Simulation summary

1. Cs3NaMo2O8 [P-3m1], gap: G0W0: the Bethe-Salpeter equation (on r²SCAN's bands, from G0W0's gap) computed energy of the lowest optically active exciton (with E_g from G0W0) 4.92 eV
2. RhCoMnSi [#129]: DFT-r2SCAN atomic volume 12.1 Å³ per atom
3. Hg8Na [#191]: DFT-r2SCAN volumetric mass density 11.68 g cm⁻³, energy above the convex hull of competing phases 27 meV/atom, cohesive energy per atom 0.61 eV/atom, density of states at the Fermi energy 0.31 per eV per atom
4. Al2BiYO6 [#146]: a fit to the RPA's screening (on r²SCAN's bands) screening parameter 1.45 Å⁻¹
5. Cu6Cr3RhMo4O24 [R-3]: DFT-r2SCAN elastic shear modulus 114 GPa, elastic modulus (E) 291 GPa
6. SrOs2RhIrB4 [P2]: DFT-r2SCAN volumetric mass density 11.57 g cm⁻³, energy above the convex hull of competing phases 74 meV/atom, cohesive energy per atom 6.54 eV/atom, density of states at the Fermi energy 0.15 per eV per atom
7. CaCu5 [P6/mmm]: DFT-PBEsol phonon contribution to the resistivity at T = 300 K along the best-conducting axis 3.85 μΩ cm, maximum-to-minimum directional resistivity ratio 1.71, resistivity due to phonon scattering at 77 K, calculated with Ziman's formula 0.86 μΩ cm, phonon-limited temperature coefficient of resistivity α (300 K) 0.360 % per K, Drude relaxation time at 300 K 21.5 fs, plasma frequency (PBEsol) 6.54 eV
8. WTaC [#157]: DFT-r2SCAN volumetric mass density 15.97 g cm⁻³, energy above the convex hull of competing phases 83 meV/atom, cohesive energy per atom 8.22 eV/atom, density of states at the Fermi energy 0.34 per eV per atom